Calculated properties

| compound | theory | remark | result |
|---|---|---|---|
| single Hf atom adsorbed at the B step edge (triangular microfacet) of Cu(111) | transition-state theory on RPBE with r²SCAN+rVV10's prefactor | the same calculation in r2SCAN+rVV10 missed its lab check on barriers; the adatom is metastable, as it's lower once it enters or rearranges the surface | hopping rate per path along the step edge, at its foot, at 25 °C 7.1e+08 s⁻¹; hopping rate per path along the step edge, at its foot, at 100 °C 3.3e+09 s⁻¹; hopping rate per path along the step edge, at its foot, at 250 °C 1.9e+10 s⁻¹; hopping rate per path along the step edge, at its foot, at 400 °C 5.1e+10 s⁻¹ |
| Ti monomer at a B step, the kind with triangular microfacets, on Ti(0001) | transition-state theory on RPBE with PBEsol's prefactor | the same calculation in r2SCAN+rVV10 missed its lab check on barriers; functionals disagree on its spin | hopping rate per path along the step edge, at its foot, at 25 °C 6e+09 s⁻¹; hopping rate per path along the step edge, at its foot, at 100 °C 2e+10 s⁻¹; hopping rate per path along the step edge, at its foot, at 250 °C 8.1e+10 s⁻¹ |
| single Cr adatom at an A step (with a square microfacet) of Ru(0001) | transition-state theory on RPBE with PBEsol's prefactor | the same calculation in r2SCAN+rVV10 missed its lab check on barriers; functionals disagree on its spin | hopping rate per path along the step edge, at its foot, at 25 °C 8500 s⁻¹; hopping rate per path along the step edge, at its foot, at 100 °C 490000 s⁻¹; hopping rate per path along the step edge, at its foot, at 250 °C 5.1e+07 s⁻¹; hopping rate per path along the step edge, at its foot, at 400 °C 6.6e+08 s⁻¹ |
| a single Al adatom at a B step (with a triangular microfacet), with Cu in every second site of its edge, of Al(111) | transition-state theory on RPBE with r²SCAN+rVV10's prefactor | the same calculation in r2SCAN+rVV10 missed its lab check on barriers; the added element's arrangement is assumed | hopping rate per path along the step edge, at its foot, at 25 °C 1.3e+06 s⁻¹; hopping rate per path along the step edge, at its foot, at 100 °C 2.6e+07 s⁻¹; hopping rate per path along the step edge, at its foot, at 250 °C 7.7e+08 s⁻¹; hopping rate per path along the step edge, at its foot, at 400 °C 5.1e+09 s⁻¹ |